First-principles data

Task: estimate the rev-vdW-DF2 result for TlLi2SbF6 (R3).
Answer: volume 16.9 Å³/atom